Simulation summary

r2SCAN+rVV10 run on a free-standing (010) film of 6 cation layers cut from monoclinic (P21/c) HfO2, with 1 × (O replaced by 2 Cl) on each face per 26 Å² cell (remark: not checked against measurements) finished: effective coordination number in cation layer 1 (counted from the surface, mean of both faces) = 5.2, effective coordination number in cation layer 2 (counted from the surface, mean of both faces) = 6.7, effective coordination number in cation layer 3 (counted from the surface, mean of both faces) = 6.8
r2SCAN+rVV10 run on a free-standing (101) film of 5 cation layers cut from tetragonal (P42/nmc) ZrO2, indexed on a 3.6 × 3.6 × 5.2 Å cell, with 2 × (O replaced by NH) on each face per 45 Å² cell (remark: not checked against measurements) finished: effective coordination number in cation layer 1 (counted from the surface, mean of both faces) = 6.2, effective coordination number in cation layer 2 (counted from the surface, mean of both faces) = 7.0, effective coordination number in cation layer 3 (counted from the surface, mean of both faces) = 6.9
r2SCAN+rVV10 run on freestanding (101)-oriented nonpolar Pbcn Hf0.5Zr0.5O2 thin film with a thickness of 7 cation layers, indexed on a 4.9 × 5.7 × 5.2 Å cell, Hf and Zr in alternate planes, bare (remark: not checked against measurements) finished: effective coordination number in cation layer 1 (counted from the surface, mean of both faces) = 5.0, effective coordination number in cation layer 2 (counted from the surface, mean of both faces) = 5.4, effective coordination number in cation layer 3 (counted from the surface, mean of both faces) = 5.8, effective coordination number in cation layer 4 (counted from the surface, mean of both faces) = 5.9